First-principles data

CGe$_{7}$ (Pmm2, orthorhombic) was studied in GFN1-xTB (tight binding), where its atomic volume equals 21.1 A^3/atom.
Within DFT-r2SCAN, IrLiCs$_{2}$Cl$_{6}$ (Fm$\bar{3}$m, cubic) is found to have an atomic volume of 25.9 A^3/atom.